Crystal; Symmetry; System; Theory; Theoretical band gap [eV]; measured
tetragonal ordered Na0.5Li1.5O; P-4m2, No. 115; -; DFT-PBEsol; 3.88; -
tetragonal Ta2W2Re; I4mm, No. 107; -; DFT-HSE06; 0.00; -
chalcopyrite ZnSiP2; I-42d; +1.6% uniaxial strain along [100]; DFT-HSE06; 1.96; unstrained ZnSiP2 (chalcopyrite, I-42d): band gap 2.07 eV
Mg2Rh; P-3m1; -; DFT-HSE06; 0.00; -